PBEsol on HSE06 geometries gives the (Ge_C + C_i) complex in C (Fd-3m) (charge +1, spin 1/2, about C1 symmetry, nucleus: Ge with 4 C at 1.78 to 1.82 Å, part of the defect, 2.38 Å from the atom with the most spin) a ⁷³Ge NQCC (eQV_zz/h) of -30.1 MHz and a spin-up minus spin-down electron count in the atom's Voronoi cell of 0.012 electrons. HSE06 hybrid DFT predicts that the (As_Ge + Si_Ge) complex in rutile GeO2 (charge 0, spin 1/2, about C2v symmetry, nucleus: Ge with 6 O at 1.86 to 1.91 Å, 3.48 Å from the atom with the most spin, mean of 2 alike) (remark: this charge is never the stable one) has a ⁷³Ge NQCC (eQV_zz/h) of 18.4 MHz, an asymmetry parameter η of 0.63, a spin-up minus spin-down electron count in the atom's Voronoi cell of 0.005 electrons, a site-projected net spin of s character (PAW sphere) of 0.005 electrons, a local p-channel spin population (PAW-sphere projection) of 0.001 electrons and a d-projected spin magnetization within the atom's PAW sphere of 0.001 electrons. PBEsol on HSE06 geometries gives the (Ge_Y + H_i) complex in cubic Y2O3 (Ia-3) (charge +1, spin 1/2, on the Y site with 6 O at a mean 2.28 Å, about C1 symmetry, nucleus: Ge with 3 O at 1.81 to 1.85 Å, part of the defect and with the most spin) (remark: this charge is never the stable one) a ⁷³Ge NQCC (eQV_zz/h) of -18.5 MHz and a spin-up minus spin-down electron count in the atom's Voronoi cell of 0.308 electrons. r2SCAN on HSE06 geometries predicts that the (Ge_Si + Hf_Si) complex in alpha-quartz SiO2 (P3_221) (charge -1, spin 1/2, about C1 symmetry, nucleus: Ge with 4 O at 1.79 to 1.96 Å, part of the defect and with the most spin) (remark: a lower, rearranged state exists) has a ⁷³Ge NQCC (eQV_zz/h) of 40.5 MHz and a spin-up minus spin-down electron count in the atom's Voronoi cell of 0.528 electrons.